Simulation summary

compound	space group	method	electron Fermi-surface complexity factor from one-shot GW	G0W0 electron effective mass along the lightest direction [m_0]	G0W0 electron effective mass along the heaviest direction [m_0]	assured N_v*K* for electrons from one-shot GW	assured electron density-of-states effective mass (G0W0) [m_0]
tetragonal NbBO4	I4_1/amd, no. 141	G₀W₀@r2SCAN	3.1	4.29	5.43	3.1	8.65
tetragonal AlAg2BSe4	I-4, no. 82	G₀W₀@r2SCAN	1	0.16	0.17	1	0.16
Ag3SbS4	Pmn21	G₀W₀@r2SCAN	0.9	0.16	0.17	0.9	0.16
rhombohedral ordered CdSe0.2S0.8	R3m, no. 160	G₀W₀@r2SCAN	1	0.16	0.17	1	0.16